Calculated properties

Compound	System	Theory	Remark	ΔE_mix vs. isostructural 2D PtSe₂ and 2D PtS₂ [meV atom⁻¹]
Pt₃Se₄S₂	nanosheet	revPBE	doubtful: it includes the strain energy of another functional's geometry	5.308